Simulation summary

An N atom (bonded to 2 C and Mo, and to Al of the surface) of intact adsorbed Mo(NtBu)2(NMe2)2 on amorphous Al2O3 with 7.2 OH per nm² (coverage 0.45 per nm²) was studied in r2SCAN ΔSCF on r2SCAN+rVV10 geometries (remark: not checked against measurements; one small patch, and a learned potential made the glass; the surface is metastable, as it has a lower form; at best metastable, as a reacted form is lower; a bond of the surface opens), where its ΔE$_B$(N 1s) vs. N bonded to 2 C and Mo in gas-phase Mo(NtBu)2(NMe2)2 equals 0.93 eV, its initial-state part of the N 1s shift (relative to N bonded to 2 C and Mo in gaseous Mo(NtBu)2(NMe2)2) equals 1.44 eV and its final-state (screening) part of the N 1s shift (relative to N bonded to 2 C and Mo in gaseous Mo(NtBu)2(NMe2)2) equals -0.51 eV.